Computed values

HSE06 (partly with r2SCAN force constants) + T-matrix and Boltzmann transport predicts that a fluorine atom occupying a nitrogen lattice site in cubic BN (charge state +1, 1 unpaired electron, free-carrier scattering neglected, defect concentration 1 × 10²⁰ cm⁻³) (remark: the same calculation in r2SCAN missed its lab check on dopants that give free carriers; the defect's scattering is probably a little low; leaves out scattering by the defect's spin or reorientation; from a small supercell, whose images affect the defect strongly; rough, as an atom is too loosely held to be harmonic; rough, as its distortion may be an artifact of one k-point) has a reduction of the lattice thermal conductivity at 300 K of 65 % and an added thermal resistivity at 300 K of 2.0 m K/kW.
DFT-r2SCAN gives the antipolar Pbca phase of HfO₂ with Sr substituted on 6.25% of the cation sites and 3.12% of the O sites vacant for charge compensation (stress-free, Hf₃₀Sr₂O₆₂ SQS supercell, one configuration) (remark: not checked against measurements) an energy relative to the polar Pca21 phase of -23.8 meV per formula unit.
HSE06-D3(BJ)//r2SCAN+rVV10 gives the reaction Al(OCH3)3* + 3 H* (on O) → Al vacancy holding 3 H + Al(OCH3)3(g) at a top Al atom (originally bonded to 3 O) on α-Al₂O₃ (0001), clean surface (1.37 nm^2 surface supercell) (remark: not checked against measurements) a desorption energy of the etch product of 6.34 eV.
HSE06-D3(BJ) on r2SCAN+rVV10 geometries gives a 4-layer stack of MoS2 in AbA BcB CbC BaB stacking (sites lettered from the bottom, anions in capitals) (remark: not checked against measurements) an electrostatic potential step (vacuum above minus below) of -101.6 mV and an out-of-plane 2D polarization (positive upward) of -0.900 pC/m.
r2SCAN-D4//ωB97X-D3(BJ) predicts that the electron-induced heterolysis Rh(OH)₃ → Rh(OH)₂⁺ + OH⁻ in the gas phase (remark: not checked against measurements; a ground state's spin is unsure) has a thermochemical threshold energy at 0 K of 10.39 eV.
ωB97M-V/SMD//B3LYP-D4 gives the aqueous-phase Si-Si bond-breaking reaction of OH⁻ with SiH₂-SiH₂ in cyclic SiH₂(SiH₂)₅ (a model compound for amorphous Si) (3 extra explicit H2O, [etchant] = 1 M, associative pathway) (remark: this method missed its lab check) a Gibbs energy of the reactant complex relative to the separated reactants (25 °C) of 29.6 kJ/mol, a Gibbs energy of the first transition state relative to the separated reactants (Si-O forms, 25 °C) of 49.7 kJ/mol, a Gibbs energy of the first intermediate relative to the separated reactants (adduct, 25 °C) of 27.4 kJ/mol, a Gibbs energy of the second transition state relative to the separated reactants (Si-Si breaks, 25 °C) of 52.5 kJ/mol, a Gibbs energy of the second intermediate relative to the separated reactants (with the bond broken and a new group on the center, 25 °C) of 23.4 kJ/mol and a Gibbs energy of the third transition state relative to the separated reactants (H transfer, 25 °C) of 31.9 kJ/mol.
LAK on r2SCAN geometries gives an O atom (bonded to 1 In and 2 Ga; 3.39 Å from the defect) at an O vacancy holding one H (charge +1; as H on metal; the missing O was bonded to 1 In, 1 Ga and 2 Zn; nearest metals Ga at 1.9 Å, Zn at 2.0 Å, In at 2.1 Å, Zn at 2.6 Å and Ga at 3.5 Å) in amorphous phase of InGaZnO₄ (270 K/ps quench) (remark: such values missed their lab check; a learned potential made the glass) a quadrupole coupling C_Q of ¹⁷O of 4.55 MHz.
HISS predicts that F-decorated O vacancy near the interface of amorphous HfO₂ on amorphous SiO₂ (at a depth of 0.3 Å in amorphous HfO₂ from interface 1) (remark: one site in one model; shallow levels aren't counted; its depth differs with its charge) has a stable charge with the Fermi level at the VBM of amorphous HfO2 of 1 e and a stable charge with the Fermi level at the CBM of amorphous HfO2 of -1 e.